First-principles data

[r2SCAN+rVV10] TlFr2SbBr6 (Fm-3m), 121Sb Mössbauer spectrum: isomer shift (IS) at the Sb site relative to InSb = -9.34 mm/s, e²qQ for Sb = 0.00 mm/s
[r²SCAN] TaOsSb (F-43m), 121Sb Mössbauer spectrum: isomer shift (IS) at the Sb site relative to InSb = 3.38 mm/s, e²qQ for Sb = 0.00 mm/s
[r2SCAN+rVV10] Y2GaSb (Cmcm), 121Sb Mössbauer spectrum: isomer shift (IS) at the Sb site relative to InSb = 1.41 mm/s, e²qQ for Sb = 0.76 mm/s, zz component of the Sb electric-field-gradient tensor in its principal axis system = -1.74 ×10²¹ V/m², antimony electric field gradient (EFG) asymmetry parameter = 0.28
[r²SCAN] Pd8InSb2 (Cm), 121Sb Mössbauer spectrum: isomer shift (IS) at the Sb site relative to InSb = 1.98 mm/s, e²qQ for Sb = 2.73 mm/s, zz component of the Sb electric-field-gradient tensor in its principal axis system = -6.23 ×10²¹ V/m², antimony electric field gradient (EFG) asymmetry parameter = 0.49